NaNbB4 (space group Immm) by DFT-PBE => calculated density 4.38 g cm⁻³, formation energy ΔE$_{cp}$ relative to the most competing phases 79 meV atom⁻¹, cohesive energy E$_c$ 5.82 eV per atom, density of states at the Fermi level 0.20 per eV per atom
TiMnCoSi (space group P4$_2$/mmc, #131) by DFT-r2SCAN => calculated density 6.84 g cm⁻³, cohesive energy E$_c$ 4.87 eV per atom, density of states at the Fermi level 0.36 per eV per atom